First-principles data

crystal & space group & system & method & result & experimental value \\
\hline
Al2GaZnMg & No. 107 & - & RPA@r2SCAN & heat of formation -0.1 eV per atom & - \\
C6H6O7 & P212121 & at 2 GPa & rVV10 & theoretical minimum vertical band gap 4.238 eV & - \\
InCuAgY3Al3 & No. 174 & - & DFT-r2SCAN & DOS within ~0.2 eV of EF 0.367 states/eV per atom & - \\
AuCu3S2 & No. 155 & - & DFT-PBEsol & average electron effective mass 0.58 mₑ & - \\
LaSnO2Br & I4mm & - & DFT-PBEsol & average electron effective mass 0.46 mₑ & - \\
Pt3SnZrSe10 & No. 156 & +1.6% equibiaxial strain in (0001) & DFT (LDA) & DOS within ~0.4 eV of EF 0.231 states/eV per atom & - \\
La4Sc2O & I4/mmm & - & MACE-MPA-0 (machine-learned potential) & atomic volume 30 Å3/atom & - \\
BaCaCu4O6 & P21/m & on the lattice of CaPbCu4O6 & SevenNet-l3i5 (machine-learned potential) & bulk modulus B0 57 GPa & - \\
Ta4FeZn & P4/mmm & - & DFT-r2SCAN & theoretical bandgap 0.0 eV & - \\
Co2USi2 & No. 69 & +2% equibiaxial strain in (001) & DFT-r2SCAN & net magnetization 0.3 Bohr magnetons per atom & - \\
Ir12Co2Ni & I4/m & +1.6% biaxial strain in the (001) plane, other dimensions held & DFT-r2SCAN & net magnetization 0.4 Bohr magnetons per atom & - \\
4H-zinc(II) sulfide & - & uniaxial strain ε = -1% along [1-100] & DFT-HSE06 & theoretical bandgap 3.3 eV & unstrained ZnS (4H, P63mc): band gap 3.85 eV \\
SnGa2ZnO6 & No. 146 & uniaxial strain ε = +2% along [11-20] & DFT-HSE06 & atomic volume 11 Å3/atom & - \\
distrontium stannate & No. 14 & uniaxial strain ε = +0.8% along [010] & DFT-r2SCAN & strain energy per atom 0.370 meV per atom; uniaxial stress σ (positive in tension) 1.029 GPa & - \\
NbTaS8 & No. 89 & - & DFT-PBEsol & heat of formation -0.7 eV per atom & - \\
Nb2C & P-3m1 & - & DFT-r2SCAN & unit-cell edge length a 3.133 Å; lattice parameter c 4.982 Å; calculated density 7.754 g/cm³; nearest-neighbor distance averaged over all atoms 2.197 Å; shortest C nearest-neighbour distance 2.197 Å; maximum distance from C to its first-shell neighbors 2.197 Å & a = 3.122, c = 4.964 Å (Mo2C type), density 7.85 g/cm³ (Mo2C type, x-ray) \\
InCu2BSe4 & No. 40 & - & DFT-r2SCAN & calculated density 5.711 g/cm³; nearest-neighbor distance averaged over all atoms 2.225 Å; unit-cell edge length a 7.805 Å; lattice parameter b 7.861 Å; lattice parameter c 10.78 Å & - \\
Hf5Te4 & No. 87 & +1% equibiaxial strain in (001) & DFT-r2SCAN & strain perpendicular to the (001) plane -1.297 % & - \\
FeRhCaP2 & No. 119 & - & DFT-PBEsol & bulk modulus B0 133 GPa & - \\
LaMn3O4 & Pm-3n & - & HSEsol & DOS within ~0.4 eV of EF 0.157 states/eV per atom; spin polarisation in the vicinity of the Fermi level -42.45 %; largest atomic spin magnetic moment 4.123 μ_B & - \\
TiZrSe2S2 & No. 10 & +0.75% equibiaxial strain in (100) & HSE06+D3 & maximum distance from Se to its first-shell neighbors 2.669 Å; strain perpendicular to the (100) plane -0.349 % & - \\
C6H18SSi2 & C2/c & at 8 GPa & r2SCAN+D3(BJ) & theoretical bandgap 5.0 eV & - \\
CuBSSe & Cc & +0.8% biaxial strain in the (100) plane & DFT-PBEsol & threshold energy for strong absorption (10 per micrometer) 2.618 eV; 589 nm reflectivity 32.17 %; n(589 nm) 3.620; absorption index k at 589 nm 0.041; n(193 nm) 2.623; absorption index k at 193 nm 1.839 & - \\
AlFeCo & No. 107 & - & BEEF-vdW & heat of formation -0.3 eV per atom & - \\